NbOI2-type NbOCl2 monolayer, at +4% biaxial strain, in a form with the cell's two metals shifted opposite ways, on the polar form's lattice / r²SCAN+rVV10 (remark: not checked against measurements) / energy relative to the polar phase 18.49 meV per 8-atom cell